Computed values

[r²SCAN+rVV10] Sc3SiSe2 [C2/c]: net magnetic moment μ = 0.00 μB per atom